Simulation summary

We ran DFT (PBEsol) on Ni3Si (Pm-3m) (at 5 GPa) and found that its calculated VBM–CBM gap is 0.00 eV. As measured, Ni3Si (Pm-3m) at ambient pressure has a band gap of 0 eV (metallic, no gap).
We ran DFT (PBE) on rhombohedral Li₂ZrMoO₆ (R3, no. 146) (external pressure of 5 GPa) and found that its a is 5.138 angstrom, its cell length c is 13.85 angstrom, its ρ is 4.674 g cm⁻³, its mean nearest-neighbour distance is 1.923 angstrom, its d_min(Zr–first shell) is 1.990 angstrom and its first-shell Zr bond distance (max.) is 1.990 angstrom.
When monoclinic ordered Sc₀.₆Ga₀.₄N (C2/m, no. 12) (-2.25% biaxial strain parallel to (001)) is calculated with MACE-MPA-0+D3(BJ) (machine-learned potential), the atomic volume is 10.2 Å³ per atom.
When trigonal Ga₂BAl₃N₆ (P31m, no. 157) (+2% biaxial strain parallel to (0001)) is calculated with DFT (PBEsol), the orientationally averaged effective hole mass (harmonic average) is 0.630 m₀, the E_strain is 11.43 meV/atom and the average in-plane stress (tensile positive) is 9.183 GPa.